{"compound": "trigonal WMoTeSeS₂", "space_group": "P3m1, No. 156", "method": "r2SCAN+rVV10", "density of states at the Fermi level with spin-orbit coupling [per eV per atom]": 0.06}
{"compound": "monoclinic Mg₂Au₆Sn", "space_group": "C2/m, No. 12", "method": "r2SCAN meta-GGA", "density of states at the Fermi level with spin-orbit coupling [per eV per atom]": 0.26}
{"compound": "tetragonal Pd₁₂Sn₃As", "space_group": "P4/mmm, No. 123", "method": "r2SCAN meta-GGA", "density of states at the Fermi level with spin-orbit coupling [per eV per atom]": 0.22}
{"compound": "monoclinic Sc₄TaFe₁₉P₁₂", "space_group": "Pm, No. 6", "method": "r2SCAN meta-GGA", "density of states at the Fermi level with spin-orbit coupling [per eV per atom]": 0.41, "E_coh with spin-orbit coupling [eV/atom]": 4.85}
{"compound": "hexagonal CeCoSnH₂", "space_group": "P6₃/mmc, No. 194", "method": "r2SCAN meta-GGA", "density of states at the Fermi level with spin-orbit coupling [per eV per atom]": 0.74}
{"compound": "hexagonal YPtZn", "space_group": "P6̄2m, No. 189", "method": "r2SCAN meta-GGA", "density of states at the Fermi level with spin-orbit coupling [per eV per atom]": 0.71, "E_coh with spin-orbit coupling [eV/atom]": 4.57}
{"compound": "cubic YAu₂Sn", "space_group": "Fm3̄m, No. 225", "method": "r2SCAN meta-GGA", "density of states at the Fermi level with spin-orbit coupling [per eV per atom]": 0.33}
{"compound": "orthorhombic VW₁₄Mo", "space_group": "Cmmm, No. 65", "method": "r2SCAN meta-GGA", "density of states at the Fermi level with spin-orbit coupling [per eV per atom]": 0.35}
{"compound": "HfVTe4", "space_group": "P2/m", "method": "r2SCAN+rVV10", "density of states at the Fermi level with spin-orbit coupling [per eV per atom]": 0.36}
{"compound": "tetragonal CeGdPt₆", "space_group": "P4/mmm, No. 123", "method": "r2SCAN meta-GGA", "density of states at the Fermi level with spin-orbit coupling [per eV per atom]": 0.43}
{"compound": "orthorhombic LaPt₂Ga₃", "space_group": "Cmcm, No. 63", "method": "r2SCAN meta-GGA", "density of states at the Fermi level with spin-orbit coupling [per eV per atom]": 0.35}
{"compound": "tetragonal Sc₂Ni₃IrSn₄", "space_group": "P4̄m2, No. 115", "method": "r2SCAN meta-GGA", "density of states at the Fermi level with spin-orbit coupling [per eV per atom]": 0.51}
{"compound": "cubic Ba₂ScSnO₆", "space_group": "Fm3̄m, No. 225", "method": "r2SCAN meta-GGA", "density of states at the Fermi level with spin-orbit coupling [per eV per atom]": 0.54}
{"compound": "TbWC2", "space_group": "Pnma", "method": "r2SCAN meta-GGA", "density of states at the Fermi level with spin-orbit coupling [per eV per atom]": 0.29}
{"compound": "monoclinic InHf₅S₈", "space_group": "C2/m, No. 12", "method": "r2SCAN meta-GGA", "density of states at the Fermi level with spin-orbit coupling [per eV per atom]": 0.51}
{"compound": "ScSbTe", "space_group": "I4/mmm", "method": "r2SCAN+rVV10", "density of states at the Fermi level with spin-orbit coupling [per eV per atom]": 0.10}